DFT results

compound & symmetry & system & method & ¹⁷O NQCC [MHz] & net unpaired spin inside the atomic Voronoi polyhedron [electrons] \\
\hline
β-Ga2O3 & C2/m & F on O's site next to Fe on Ga's site, charge 0, spin 2, on the O site with 3 Ga at a mean 1.91 Å and the Ga site with 6 O at a mean 2.00 Å, about C1 symmetry, nucleus: O with 2 Ga at 1.80 to 1.90 Å and 1 Fe at 2.06 Å, 2.06 Å from the atom with the most spin & r2SCAN on HSE06 geometries & -4.26 & 0.055 \\